First-principles data

We ran PBE+D2 on Sr_K (site 3 of 3) in ordered KCl₀.₆Br₀.₄ in R-3m, no. 166 (20% Sr) (remark: doubtful: the moment doesn't fit the electron count, so bands are partly filled on this k-mesh) and found that its total magnetization of the cell is 0.611 Bohr magnetons and its maximum local spin moment is 0.067 Bohr magnetons.

We ran PBE on N_O (next to 1 W) in ordered W₀.₅Mo₀.₅O₃ in P4cc, no. 103 (1 in 24) (remark: doubtful) and found that its total magnetization of the cell is 1 Bohr magnetons.

We ran r2SCAN on neutral Sb_In (next to 1 P and 3 Sb) in ordered InP₀.₅Sb₀.₅ in P3m1, no. 156 (36-atom cell) (remark: doubtful) and found that its total magnetization of the cell is 0.248 Bohr magnetons and its maximum local spin moment is 0.059 Bohr magnetons.

We ran r2SCAN+rVV10 on neutral Liᵢ in willemite-II silicon nitride in I-43d, no. 220 (28-atom cell) (remark: doubtful) and found that its total magnetization of the cell is 0.034 Bohr magnetons and its maximum local spin moment is 0.002 Bohr magnetons.